formula	space group	method	result
Cr2CaSe4	P2/m, No. 10	r2SCAN	shortest Cr–Se distance 2.52 angstrom; shortest Ca–Se distance 2.88 angstrom
Cu2CaSrO4	I4/mmm, No. 139	r2SCAN	shortest Cu–O distance 1.94 angstrom; shortest Ca–O distance 2.55 angstrom; shortest Sr–O distance 2.55 angstrom
FeZrScSi2	C2/m, No. 12	r2SCAN	shortest Fe–Si distance 2.29 angstrom; shortest Zr–Si distance 2.73 angstrom; shortest Sc–Si distance 2.76 angstrom
Ba3Th2HfAs6	C2/m	r2SCAN+rVV10	shortest Hf–As distance 2.82 angstrom; shortest Th–As distance 2.98 angstrom; shortest Ba–As distance 3.26 angstrom
CsRbF3	Cm	r2SCAN	smallest fluorine–fluorine separation d_min 1.94 angstrom; shortest Rb–F distance 2.78 angstrom; shortest Cs–F distance 2.89 angstrom
NiSr3	Pnma, No. 62	r2SCAN	shortest Sr–Ni distance 3.00 angstrom
Mg6Cs7F19	C2/m, No. 12	r2SCAN	shortest Mg–F distance 1.92 angstrom; shortest Cs–F distance 2.98 angstrom
Al2AgPr	R-3m, No. 166	r2SCAN	shortest Ag–Al distance 2.72 angstrom; shortest Pr–Al distance 3.25 angstrom; shortest Pr–Ag distance 3.27 angstrom
Rb2TcI5Br	I4mm	r2SCAN+rVV10	shortest Tc–Br distance 2.53 angstrom; shortest Tc–I distance 2.72 angstrom; shortest Rb–I distance 3.92 angstrom
UPtNaSe3	Cmcm, No. 63	r2SCAN	shortest Pt–Se distance 2.50 angstrom; shortest U–Se distance 2.86 angstrom; shortest Na–Se distance 3.06 angstrom
Cs2HgTaBr6	Pmmn	r2SCAN+rVV10	shortest Ta–Br distance 2.55 angstrom; shortest Hg–Br distance 3.42 angstrom; shortest Cs–Br distance 3.63 angstrom
IrK2Cs2O6	C2/m, No. 12	r2SCAN	shortest Ir–O distance 1.87 angstrom; shortest K–O distance 2.67 angstrom; shortest Cs–O distance 2.87 angstrom
Y2GdAs3	P-3m1, No. 164	r2SCAN	shortest Y–As distance 2.92 angstrom; shortest Gd–As distance 2.93 angstrom
Zr4InC2Bi	P-6m2, No. 187	r2SCAN	shortest Zr–C distance 2.32 angstrom; shortest Zr–Bi distance 3.14 angstrom; shortest Zr–In distance 3.18 angstrom
GaNiBO4	Cmcm, No. 63	r2SCAN+U	shortest B–O distance 1.45 angstrom; shortest Ga–O distance 1.83 angstrom; shortest Ni–O distance 2.05 angstrom
Rh2Ba6IBr3	C2/m, No. 12	r2SCAN+rVV10	shortest Ba–Rh distance 2.69 angstrom; shortest Ba–Br distance 3.31 angstrom; shortest Ba–I distance 3.47 angstrom